Computed values

Calculations on Fe0.85P0.15 metallic glass with DFT (r2SCAN) (remark: a learned potential made the glass) yield a density of 7.233 g/cm^3, an average number of nearest neighbors per atom of 12.4, an average distance between bonded atoms of 2.570 Å and a formation energy E_f of -0.0556 eV atom⁻¹.

Calculations on a-Ta0.77Ti0.17Nb0.06O2.42 with r²SCAN+rVV10 (remark: a learned potential made the glass) yield a density of 6.750 g/cm^3, an E-modulus of 87.5 GPa, an average coordination number of the cations of 5.56, an average distance between bonded atoms of 1.942 Å and a formation energy E_f of -3.05 eV atom⁻¹.